DFT results

TaIr (#123)
functional: optB88-vdW
bulk elastic modulus: 280 GPa

AcZn2PN4 (#121), biaxial ε∥ = +1.5%, (100) plane
functional: r2SCAN+rVV10
cell volume per atom: 12.6 Å^3/atom

α-VIr (Cmmm), -2.4% uniaxial strain along [010]
functional: GGA-PBEsol
remark: without LO-TO splitting
highest Γ-point phonon frequency: 323 1/cm

VGaFe2 (P4/mmm)
functional: r²SCAN
volumetric mass density: 8.451 g/cm3
average nearest-neighbour interatomic distance: 2.457 Å
unit-cell edge length a: 3.969 Å
lattice constant c: 2.898 Å
mean distance between the iron site and the 8 closest atoms: 2.457 Å

Ca3CuAl3Ge2 (#189)
functional: r²SCAN
ab-plane electron-phonon resistivity at room temperature: 30.10 uOhm cm
c-axis ρe-ph at room temperature: 29.27 uOhm cm
λep: 0.194
conduction-electron mean free path at room temperature: 14.25 nm

VReS3Te (#156)
functional: rMS-RPBEl
remark: doubtful: it includes the strain energy of another functional's geometry
E_f: -0.36 eV/atom

InAl2NSb2 (Cm)
functional: MS-B86bl
DOS within ~0.2 eV of EF: 0.220 states/eV per atom

Ti4V4C3N (I4mm)
functional: HSE
E_f: -0.87 eV/atom